Computed values

HfPt3Se8, Fe substituting for Pt (site 2 of 2) in a sheet, 1 in 9 by HISS (remark: doubtful: this k-mesh is coarse for a metal) => vacuum work function 6.07 eV
MgSc2N (P63/mmc), (10-10) surface, 13.9 Å film by r²SCAN => vacuum work function 3.22 eV
Al<sub>5</sub>Ni<sub>2</sub>Pt<sub>2</sub>Rh, (110)-oriented slab, approximately 8 Å thick, indexed in the unit cell of the ordered structure by GGA-PBEsol => vacuum work function 4.85 eV
Zr3Rh2AuAl3 (P-62m), (10-10) surface, 18.8 Å film by r²SCAN => vacuum work function 3.90 eV
Fe<sub>4</sub>YGe<sub>2</sub>, (100)-oriented slab, thickness t ≈ 7 Å by AM05 => vacuum work function 4.34 eV
Al<sub>3</sub>CuRu<sub>2</sub>(1 0 0) surface (P4/nmm, No. 129), 4.2 Å thick by LDA => vacuum work function 4.55 eV
Ga<sub>5</sub>IrSc<sub>3</sub>(10-10) surface (P-62m, No. 189), 17.1 Å thick by HISS => vacuum work function 3.73 eV
PtVSe₄, niobium substituting for vanadium (Nb_V) in a sheet, 1 in 6 by GGA-PBEsol (remark: doubtful) => vacuum work function 4.61 eV